First-principles data

InGaZnO4 (space group R3m), Na substituting for In, 1 in 7; GGA-PBEsol; total magnetic moment per cell 2 μ_B; largest on-site spin moment 0.146 μ_B
In5AlAs6 (space group P31m), V_As× (site 3 of 3), 36 atoms/cell; DD-RSH-CAM; total magnetic moment per cell 1 μ_B; largest on-site spin moment 0.042 μ_B